compound	system	functional	remark	result
surface reaction Nb(N(CH3)2)(ads) → Nb(ads) + N(CH3)2(ads) on NbSi2(10-12) (Si termination)	-	harmonic transition-state theory on rev-vdW-DF2	this method missed its lab check on barriers; the surface itself rearranges	log10(k_rev/s⁻¹) at 300 °C, per site at unit coverages 6.0
IrCl3(a) + Si(CH3)3(a) → IrCl2(a) + SiCl(CH3)3(a) on an Ir(111) surface	-	harmonic transition-state theory on RPBE//rev-vdW-DF2	a bond is so stretched that an adsorbate may be little more than its pieces	log10(k_rev/s⁻¹) at 300 °C, per site at unit coverages -3.0
*SiH2OC(CF3)(CHC(CF3)(O)) dissociation to *hfac + *SiH2 on Rh(111)	hfac: hexafluoroacetylacetonate	harmonic transition-state theory on rev-vdW-DF2	this method missed its lab check on barriers; a bond is so stretched that an adsorbate may be little more than its pieces; only an estimate, as no saddle converged; a reactant or product has no intact minimum	log10(k_rev/s⁻¹) at 300 °C, per site at unit coverages 3.2
reaction Mo(cyclo[C(CHCH3)CHCHCHCHCH])(PhEt)* → Mo(PhEt)* + cyclo[C(CHCH3)CHCHCHCHCH]* on Mo(321)	PhEt: ethylbenzene	harmonic transition-state theory on r2SCAN+rVV10//rev-vdW-DF2	the same calculation in rev-vdW-DF2 missed its lab check on barriers; only an estimate, as no saddle converged	log10(k_rev/s⁻¹) at 300 °C, per site at unit coverages -10.0
*Zn(C2H5)Cl → *Zn(C2H5) + *Cl over W(110)	-	harmonic transition-state theory on optB88-vdW//rev-vdW-DF2	the same calculation in rev-vdW-DF2 missed its lab check on barriers; no saddle, as the path falls straight to the products; a reactant or product has no intact minimum	log10(k_rev/s⁻¹) at 300 °C, per site at unit coverages 3.5
SiF* + H* → Si* + HF* on Ni2Si(100) (δ phase, Ni termination, cell axes b < a < c)	-	harmonic transition-state theory on optB88-vdW//rev-vdW-DF2	the same calculation in rev-vdW-DF2 missed its lab check on barriers; the surface itself rearranges	log10(k_rev/s⁻¹) at 300 °C, per site at unit coverages 8.3
dissociation of adsorbed AlH2(CH2CHCH2) into adsorbed AlH(CH2CHCH2) and H on the Al/Ir-terminated IrAl(110) surface	-	harmonic transition-state theory on r2SCAN+rVV10//rev-vdW-DF2	the same calculation in rev-vdW-DF2 missed its lab check on barriers	log10(k_rev/s⁻¹) at 300 °C, per site at unit coverages 11.2; base-10 logarithm of the reactive sticking coefficient at 300 °C 0.0
Ti(C2H4)Cl3* decomposition to TiCl3* + C2H4* on an Al-terminated γ-TiAl(110) slab	-	harmonic transition-state theory on RPBE//rev-vdW-DF2	may include the slab's own magnetism	log10(k_rev/s⁻¹) at 300 °C, per site at unit coverages 12.9
MoO(NH3)Cl4*-to-MoO(HCl)(NH2)Cl3* conversion on Mo/N-terminated beta-Mo2N(001)	-	harmonic transition-state theory on r2SCAN+rVV10//rev-vdW-DF2	the same calculation in rev-vdW-DF2 missed its lab check on barriers; may include the slab's own magnetism; a lower minimum than the products' lies just after the saddle	log₁₀ of the backward rate constant kb (s⁻¹) at 300 °C 10.8
reaction H2* → 2 H* on Al-terminated RuAl(100) precovered with 7.4 Al per nm²	1.07 nm² cell	harmonic transition-state theory on RPBE//rev-vdW-DF2	-	log10(k_rev/s⁻¹) at 300 °C, per site at unit coverages 9.3; base-10 logarithm of the reactive sticking coefficient at 300 °C -8.4
reaction N2* → 2 N* on Si-terminated hexagonal MoSi2(10-11)	-	harmonic transition-state theory on optB88-vdW//rev-vdW-DF2	the same calculation in rev-vdW-DF2 missed its lab check on barriers	log10(k_rev/s⁻¹) at 300 °C, per site at unit coverages -1.3; base-10 logarithm of the reactive sticking coefficient at 300 °C -8.5
surface reaction SiH2OCH3_ads → CH3O_ads + SiH2_ads on TaSi2(10-12), Si termination	-	harmonic transition-state theory on RPBE//rev-vdW-DF2	-	log10(k_rev/s⁻¹) at 300 °C, per site at unit coverages 9.0
reaction Hf(N(CH3)2)2(NH2)* + H* → Hf(N(CH3)2)(NH2)* + HN(CH3)2* on Hf/N-terminated HfN(100)	-	harmonic transition-state theory on rev-vdW-DF2	this method missed its lab check on barriers; the program warned about an electronic state; only an estimate, as no saddle converged	log10(k_rev/s⁻¹) at 300 °C, per site at unit coverages 6.1
SiI3N(CH3)2* → N(CH3)2* + SiI3* on the Si-terminated TiSi(210) surface (b < c < a)	-	harmonic transition-state theory on r2SCAN+rVV10//rev-vdW-DF2	the same calculation in rev-vdW-DF2 missed its lab check on barriers; an adsorbate has partly split; only an estimate, as no saddle converged; further bonds break past the saddle	log10(k_rev/s⁻¹) at 300 °C, per site at unit coverages -3.7
the reaction CHOH* → COH* + H* on Ru(10-11)	-	harmonic transition-state theory on optB88-vdW//rev-vdW-DF2	the same calculation in rev-vdW-DF2 missed its lab check on barriers	log10(k_rev/s⁻¹) at 300 °C, per site at unit coverages 2.7
the reaction Al(CH3)3* → Al(CH3)2* + CH3* on Al-terminated θ-CuAl2(001) precovered with 2.2 acac per nm²	1.83 nm² cell, acac: acetylacetonate	harmonic transition-state theory on rev-vdW-DF2	this method missed its lab check on clean surfaces' barriers; the surface itself rearranges; the layer rearranges into a higher form than its reference, and a lower one may exist; the layer has a lower arrangement that the search missed; the barrier may be too low, as DFT didn't follow the whole path; getting through the layer probably has a higher barrier	log10(k_rev/s⁻¹) at 300 °C, per site at unit coverages -0.9
reaction CN* → C* + N* on Si-terminated CoSi2(111)	-	harmonic transition-state theory on RPBE//rev-vdW-DF2	the surface itself rearranges; a much lower path may exist	log10(k_rev/s⁻¹) at 300 °C, per site at unit coverages 9.5
conversion of PtCl2(CO)2* + SiCl3* into PtCl(CO)2* + SiCl4* on the Si-terminated PtSi(011) slab (bulk cell with b < a < c)	-	harmonic transition-state theory on r2SCAN+rVV10//rev-vdW-DF2	the same calculation in rev-vdW-DF2 missed its lab check on barriers; a bond is so stretched that an adsorbate may be little more than its pieces; further bonds break past the saddle	log10(k_rev/s⁻¹) at 300 °C, per site at unit coverages 10.6
decomposition of adsorbed Al(acac)(N(CH3)2)2 to adsorbed Al(acac)(N(CH3)2) and adsorbed N(CH3)2 on the Al/Co-terminated (110) surface of CoAl	acac: acetylacetonate	harmonic transition-state theory on RPBE//rev-vdW-DF2	the program warned about an electronic state	log10(k_rev/s⁻¹) at 300 °C, per site at unit coverages -4.1; base-10 logarithm of the reactive sticking coefficient at 300 °C -19.4
the reaction Al(CH3CH(CH2)CH3)2I* → Al(CH3CH(CH2)CH3)2* + I* on Al/Sc-terminated Al3Sc(111)	-	harmonic transition-state theory on rev-vdW-DF2	this method missed its lab check on barriers	log10(k_rev/s⁻¹) at 300 °C, per site at unit coverages 9.9; base-10 logarithm of the reactive sticking coefficient at 300 °C 0.0
reaction Si3H8* + Cl* → SiH3SiH2SiH2* + HCl* on Ni/Si-terminated NiSi(010) (axes b < a < c)	-	harmonic transition-state theory on r2SCAN+rVV10//rev-vdW-DF2	the same calculation in rev-vdW-DF2 missed its lab check on barriers; a lower minimum than the products' lies just after the saddle	log10(k_rev/s⁻¹) at 300 °C, per site at unit coverages 10.1
Al(C2H5)2* + TaCl5* -> Al(C2H5)2Cl* + TaCl4* on Al-terminated Al3Ta (110)	-	harmonic transition-state theory on r2SCAN+rVV10//rev-vdW-DF2	the same calculation in rev-vdW-DF2 missed its lab check on barriers; the program warned about an electronic state	log10(k_rev/s⁻¹) at 300 °C, per site at unit coverages -1.3
surface reaction Ti(C6H6)2_ads → Ti(C6H6)_ads + C6H6_ads on Al3Ti(110), Al termination	-	harmonic transition-state theory on RPBE//rev-vdW-DF2	DFT didn't follow the whole path	log10(k_rev/s⁻¹) at 300 °C, per site at unit coverages -4.9; base-10 logarithm of the reactive sticking coefficient at 300 °C -12.6
SiH3Br(ads) → SiH2Br(ads) + H(ads) on Si-terminated C54-phase TiSi2(111)	-	harmonic transition-state theory on RPBE//rev-vdW-DF2	the saddle is mainly another motion than the bond's breaking	log10(k_rev/s⁻¹) at 300 °C, per site at unit coverages 6.0; base-10 logarithm of the reactive sticking coefficient at 300 °C -8.5